At the r2SCAN level, ordered LaAl₀.₂₅Ga₀.₇₅O₃ in P1̄ shows an enthalpy of formation of -3.13 eV atom⁻¹.